Calculated properties

intermetallic Ca2MgGa3Al4 (P-4m2, no. 115)
functional: r2SCAN meta-GGA
enthalpy of formation: -0.33 eV per atom

ordered Ba0.5Sr0.5In (Pmm2, no. 25)
functional: r2SCAN meta-GGA
enthalpy of formation: -0.53 eV per atom

RhPd2Sn2 (Cmc21)
functional: r2SCAN meta-GGA
enthalpy of formation: -0.47 eV per atom

La5Sn2Si2 (lanthanum tin silicide) (Cmce, no. 64)
functional: r2SCAN meta-GGA
enthalpy of formation: -0.82 eV per atom

C22H18O6 (C2, no. 5)
functional: r²SCAN+rVV10
enthalpy of formation: -0.22 eV per atom

Sr2VMoO6 (P4/mmm)
functional: r²SCAN+U
enthalpy of formation: -2.78 eV per atom

RbBeScSe3 (rubidium beryllium scandium selenide) (P2_1/m, no. 11)
functional: r²SCAN+rVV10
enthalpy of formation: -1.55 eV per atom

Cu2NiIrO6 (copper nickel iridium oxide) (P1, no. 1)
functional: r²SCAN+U
enthalpy of formation: -0.82 eV per atom

Sr2LaPaP4 (strontium lanthanum protactinium phosphide) (P2/m, no. 10)
functional: r²SCAN+rVV10
enthalpy of formation: -1.52 eV per atom

Ag5InF8 (silver indium fluoride) (C2/m, no. 12)
functional: r2SCAN meta-GGA
enthalpy of formation: -1.60 eV per atom

intermetallic Ag4AuGa3 (I4/mmm, no. 139)
functional: r2SCAN meta-GGA
enthalpy of formation: 0.01 eV per atom

MgPdBi (F-43m)
functional: r2SCAN meta-GGA
enthalpy of formation: -0.50 eV per atom

intermetallic Ni2Ir (Cmcm, no. 63)
functional: r2SCAN meta-GGA
enthalpy of formation: 0.03 eV per atom

HfV2Se6 (hafnium vanadium selenide) (C2/m, no. 12)
functional: r²SCAN+rVV10
enthalpy of formation: -1.04 eV per atom

MgZr3As4 (magnesium zirconium arsenide) (Cmmm, no. 65)
functional: r2SCAN meta-GGA
enthalpy of formation: -1.14 eV per atom

intermetallic Y2NiIn (P4/mmm, no. 123)
functional: r2SCAN meta-GGA
enthalpy of formation: -0.47 eV per atom